When Heusler AlNi₂V is calculated with PBEsol, the density of states within about 0.2 eV of the Fermi energy is 0.966 states/eV per atom and the average v_F is 2.314 10⁵ m/s.
We ran PBEsol on WPtCu intermetallic (space group P4/nmm) and found that its density of states within about 0.2 eV of the Fermi energy is 0.445 states/eV per atom, its Hill shear modulus is 100.9 GPa, its VRH Young's modulus is 266.7 GPa, its elastic stiffness coefficient c11 is 471.1 GPa, its elastic stiffness coefficient c12 is 133.9 GPa and its elastic stiffness coefficient c13 is 186.4 GPa.
When HfZr3Ni2 (space group P4mm) is calculated with HSE06, the density of states within about 0.2 eV of the Fermi energy is 0.613 states/eV per atom.
When AuRhIn₂ intermetallic (space group P4/mmm) (with the lattice vectors of IrRhIn₂) is calculated with optB86b-vdW, the density of states within about 0.2 eV of the Fermi energy is 0.399 states/eV per atom and the average v_F is 7.508 10⁵ m/s.
When ZrV₅W₂ intermetallic (space group I4/mmm) is calculated with PBEsol, the density of states within about 0.2 eV of the Fermi energy is 1.527 states/eV per atom, the Hill shear modulus is 41.95 GPa, the VRH Young's modulus is 117.8 GPa, the elastic stiffness coefficient c11 is 303.3 GPa, the elastic stiffness coefficient c12 is 150.1 GPa and the elastic stiffness coefficient c13 is 155.5 GPa.
When TiVMo6 (space group P4/mmm) is calculated with HISS+SOC, the density of states within about 0.2 eV of the Fermi energy is 0.451 states/eV per atom.
When MnSn intermetallic (space group P2₁3) (with the lattice vectors of MnGe) is calculated with HISS, the density of states within about 0.2 eV of the Fermi energy is 0.458 states/eV per atom, the spin polarization around the Fermi energy is -30.69 % and the highest spin moment of any atom is 4.026 μ_B.
When yttrium indium sulfide (Y₂In₂S) (space group R3̄m) (ε_biax = +2% in the (0001) plane) is calculated with LDA, the density of states within about 0.2 eV of the Fermi energy is 0.658 states/eV per atom.
When YPt2Ge2 (space group I4/mmm) is calculated with LDA (VWN), the density of states within about 0.2 eV of the Fermi energy is 0.535 states/eV per atom.
We ran LDA on V₂Zn₅Fe intermetallic (space group C222) (with the lattice vectors of V₂AlZn₅) (remark: doubtful) and found that its density of states within about 0.2 eV of the Fermi energy is 0.925 states/eV per atom, its spin polarization around the Fermi energy is -18.78 % and its highest spin moment of any atom is 2.091 μ_B.
We ran LDA on NbSSe₃W (space group P3m1) (ε_biax = -1.6% in the (0001) plane) and found that its density of states within about 0.2 eV of the Fermi energy is 0.501 states/eV per atom.
We ran HSE06 on TaGe (space group P-6m2) and found that its density of states within about 0.2 eV of the Fermi energy is 0.326 states/eV per atom and its average v_F is 7.914 10⁵ m/s.
When gold silver silicide (Au₅AgSi) (space group P4/mmm) is calculated with LDA (remark: doubtful), the density of states within about 0.2 eV of the Fermi energy is 0.325 states/eV per atom.
We ran optB88-vdW on WRh3Al4 (space group Pmmm) and found that its density of states within about 0.2 eV of the Fermi energy is 0.367 states/eV per atom.
We ran HSE12 on TiIr₂Ga intermetallic (space group Fm3̄m) and found that its density of states within about 0.2 eV of the Fermi energy is 0.724 states/eV per atom and its average v_F is 2.924 10⁵ m/s.
We ran PBEsol on lanthanum cobalt phosphide (LaCoP) (space group I4₁md) (with the lattice vectors of LaRhP) and found that its density of states within about 0.2 eV of the Fermi energy is 1.010 states/eV per atom, its spin polarization around the Fermi energy is -17.77 % and its highest spin moment of any atom is 0.255 μ_B.
When Ta2Ti3Ir (space group R-3m) is calculated with HSE06, the density of states within about 0.2 eV of the Fermi energy is 0.552 states/eV per atom, the Hill shear modulus is 105.3 GPa, the VRH Young's modulus is 267.6 GPa, the elastic stiffness coefficient c11 is 295.9 GPa, the elastic stiffness coefficient c12 is 92.93 GPa and the elastic stiffness coefficient c13 is 158.5 GPa.
We ran r2SCAN+rVV10 on ScRuNiGa intermetallic (space group F4̄3m) and found that its density of states within about 0.2 eV of the Fermi energy is 0.252 states/eV per atom and its average v_F is 3.922 10⁵ m/s.
When MgNb₂Ni₃ intermetallic (space group P4/mmm) (+1.6% (001) biaxial strain, out-of-plane dimension fixed) is calculated with LDA, the density of states within about 0.2 eV of the Fermi energy is 0.774 states/eV per atom.
We ran BEEF-vdW on NbRuMo₄ intermetallic (space group P3m1) and found that its density of states within about 0.2 eV of the Fermi energy is 0.839 states/eV per atom.
We ran r2SCAN-L on barium silver silicide (BaAg₂Si₂) (space group I4/mmm) and found that its density of states within about 0.2 eV of the Fermi energy is 0.366 states/eV per atom.
When S₂SeSn₂Te (space group P3m1) (with the lattice vectors of Zr₂S₂SeTe) is calculated with LAK, the density of states within about 0.2 eV of the Fermi energy is 0.173 states/eV per atom.
When LaIrZn intermetallic (space group P6̄m2) (uniaxial strain ε = +1.6% along [11̄00]) is calculated with SOGGA, the density of states within about 0.2 eV of the Fermi energy is 0.476 states/eV per atom, the average v_F is 4.201 10⁵ m/s, the ΔE vs. the undeformed cell is 0.222 meV per atom and the uniaxial tensile stress (negative in compression) is 0.034 GPa.
We ran PBEsol on ordered In₀.₅Ga₀.₅Te (space group P4/mmm) (under 6 GPa) and found that its density of states within about 0.2 eV of the Fermi energy is 0.411 states/eV per atom, its direction-averaged ω_p is 6.650 eV, its ħω_p,ab is 6.564 eV, its ω_p ∥ c is 6.820 eV, its direction-averaged ρλ is 12.03 10⁻¹⁶ Ω m² and its ρλ figure of merit for basal-plane transport is 12.21 10⁻¹⁶ Ω m².